* Au₆AsPS₆ in R3, no. 146: PBEsol (remark: doubtful) electron effective mass 0.31 m_e
* In₂TeSe in P3m1, no. 156: r²SCAN+D3(BJ) electron effective mass 0.10 m_e
* Sn₃SSe₅ in Cm, no. 8: PBE+D3(BJ) electron effective mass 0.28 m_e
* Y3LuO6 in Cm: r2SCAN electron effective mass 0.81 m_e
* vacancy-ordered double perovskite Cs₂PtI₆: PBE electron effective mass 0.48 m_e
* ScAlGa₆O₁₂ in P1, no. 1: PBE electron effective mass 0.29 m_e
* Mg₃CdZn₂S₆ in C2, no. 5: PBEsol electron effective mass 0.21 m_e
* Ga₃Al₂As₂P₃ in Cm, no. 8: PBE+D3(BJ) (remark: doubtful) electron effective mass 0.26 m_e
* Rb₂SnBrCl₅ in I4mm, no. 107: PBE+D3 electron effective mass 0.56 m_e
* LaYSc₂O₆ in I-42m, no. 121: PBEsol electron effective mass 0.97 m_e
* Y₆Sc₄InGaN₁₂ in C2/m, no. 12: mBJ electron effective mass 0.42 m_e
* Si₂SnC in P31m, no. 157: PBEsol (remark: doubtful: the gap is so narrow that the bands may be inverted) electron effective mass 0.34 m_e